Calculated properties

We ran r²SCAN on trigonal Ca₂Co₁₅Br₂ in P3̄ (remark: the magnetic order is undecided) and found that its maximum on-site magnetic moment is 1.95 Bohr magnetons, its saturation magnetization is 1.01 T, its modulus of the electron spin polarization P(E_F) is 61 % and its energy of the lowest non-ferromagnetic order relative to the ferromagnetic state is 0.0 meV per magnetic atom.

We ran r²SCAN on tetragonal RbCoO₂ in I4̄2d and found that its maximum on-site magnetic moment is 2.54 Bohr magnetons, its saturation magnetization is 0.00 T and its energy of the lowest non-ferromagnetic order relative to the ferromagnetic state is -287 meV per magnetic atom.

We ran r2SCAN+U on hexagonal FeF₃ in P6₃22 and found that its crystallographic density D_x is 3.98 g/cm³ and its formation energy with respect to competing phases is 18 meV atom⁻¹. Experimentally, FeF3 (D0_12, R-3c) has a density of 3.52 g/cm³.

When AlPO4 in I-4 is calculated with HSE06, the theoretical direct gap E_g^dir is 7.66 eV.

When tetragonal MnCoRh₃Be in P4/nmm is calculated with r²SCAN, the volume is 12 Å³ per atom.

We ran HSE06 on Ba8Sb4H2O in I4/mmm and found that its theoretical direct gap E_g^dir is 1.14 eV.

We ran r2SCAN+U on tetragonal KCoO₂ in I4̄2d and found that its net spin moment is 0.0 μB/atom.

We ran r²SCAN on tetragonal CrO in P4/mmm and found that its volume is 12 Å³ per atom.